{"compound": "PdNi4(100) slab", "space_group": "C2/m", "system": "thickness t = 7.2 Å", "method": "DFT-PBEsol", "average nearest-neighbor distance [angstrom]": 2.398, "slab thickness between the outermost nuclei [angstrom]": 6.096, "shortest interatomic distance d_min [angstrom]": 2.340}
{"compound": "Au4ZnGe(010) slab", "space_group": "Fddd", "system": "thickness t = 8.9 Å", "method": "DFT-PBEsol", "average nearest-neighbor distance [angstrom]": 2.676, "slab thickness between the outermost nuclei [angstrom]": 6.901, "shortest interatomic distance d_min [angstrom]": 2.661}
{"compound": "La3Pt2In3(10-10) slab", "space_group": "P-62m", "system": "thickness t = 6.7 Å", "method": "DFT (r2SCAN)", "average nearest-neighbor distance [angstrom]": 2.868, "slab thickness between the outermost nuclei [angstrom]": 5.282, "shortest interatomic distance d_min [angstrom]": 2.788}
{"compound": "PbClBr(110) slab", "space_group": "Pnma", "system": "thickness t = 7.8 Å", "method": "DFT (r2SCAN)", "average nearest-neighbor distance [angstrom]": 2.829, "slab thickness between the outermost nuclei [angstrom]": 7.630, "shortest interatomic distance d_min [angstrom]": 2.638}
{"compound": "Fe5Co3(100) slab", "space_group": "I4/mmm", "system": "thickness t = 4.0 Å", "method": "DFT (r2SCAN)", "average nearest-neighbor distance [angstrom]": 2.375, "slab thickness between the outermost nuclei [angstrom]": 2.376, "shortest interatomic distance d_min [angstrom]": 2.346}
{"compound": "Au2Ag3Zn6(100) slab", "space_group": "C2/m", "system": "thickness t = 12.5 Å", "method": "DFT (r2SCAN)", "average nearest-neighbor distance [angstrom]": 2.611, "slab thickness between the outermost nuclei [angstrom]": 10.44, "shortest interatomic distance d_min [angstrom]": 2.556}
{"compound": "NbAu2(10-10) slab", "space_group": "P6/mmm", "system": "thickness t = 16.0 Å", "method": "DFT (r2SCAN)", "average nearest-neighbor distance [angstrom]": 2.714, "slab thickness between the outermost nuclei [angstrom]": 14.88, "shortest interatomic distance d_min [angstrom]": 2.685}
{"compound": "AgBO2(001) slab", "space_group": "C2/c", "system": "thickness t = 7.6 Å", "method": "hybrid DFT (HSE06)", "average nearest-neighbor distance [angstrom]": 1.578, "slab thickness between the outermost nuclei [angstrom]": 6.882, "shortest interatomic distance d_min [angstrom]": 1.289}
{"compound": "IrRh2Co4(100) slab", "space_group": "C2/m", "system": "thickness t = 4.2 Å", "method": "DFT-PBEsol", "average nearest-neighbor distance [angstrom]": 2.416, "slab thickness between the outermost nuclei [angstrom]": 3.259, "shortest interatomic distance d_min [angstrom]": 2.366}
{"compound": "Ti4Co3Pd", "space_group": "R-3m", "system": "(11-20) surface, 8.5 Å film", "method": "DFT-PBEsol", "average nearest-neighbor distance [angstrom]": 2.432, "slab thickness between the outermost nuclei [angstrom]": 6.483, "shortest interatomic distance d_min [angstrom]": 2.293}
{"compound": "GdCuO2", "system": "slab model of the (11-20) surface, around 7 Å in thickness, indices relative to the ordered structure's axes, outermost Gd exchanged for La", "method": "DFT-PBEsol", "average nearest-neighbor distance [angstrom]": 1.894, "thickness between the outermost atoms [angstrom]": 5.349, "nearest-neighbour separation between a substitutional atom and the host film [angstrom]": 2.243}
{"compound": "Rb2CdZn2S4(010) slab", "space_group": "C2/m", "system": "thickness t = 5.8 Å", "method": "hybrid DFT (HSE06)", "average nearest-neighbor distance [angstrom]": 2.527, "slab thickness between the outermost nuclei [angstrom]": 4.556, "shortest interatomic distance d_min [angstrom]": 2.147}
{"compound": "Cd4SnSe5", "space_group": "I4/mmm", "system": "(001) surface, 14.2 Å film", "method": "DFT (r2SCAN)", "average nearest-neighbor distance [angstrom]": 2.786, "slab thickness between the outermost nuclei [angstrom]": 11.65, "shortest interatomic distance d_min [angstrom]": 2.756}
{"compound": "YSi2", "space_group": "P6/mmm", "system": "(10-11) surface, 7.8 Å film", "method": "DFT (r2SCAN)", "average nearest-neighbor distance [angstrom]": 2.559, "slab thickness between the outermost nuclei [angstrom]": 6.328, "shortest interatomic distance d_min [angstrom]": 2.369}
{"compound": "CuAsO2", "space_group": "P-1", "system": "sheet, 2 layers", "method": "rVV10", "average nearest-neighbor distance [angstrom]": 1.844, "thickness between the outermost atoms [angstrom]": 5.414, "avg. interlayer spacing [angstrom]": 3.846}
{"compound": "monoclinic wolframite-type CuWO4(001) slab", "space_group": "P2/c", "system": "thickness t = 5.0 Å", "method": "hybrid DFT (HSE06)", "remark": "not the ground state", "average nearest-neighbor distance [angstrom]": 1.784, "slab thickness between the outermost nuclei [angstrom]": 5.269, "shortest interatomic distance d_min [angstrom]": 1.749}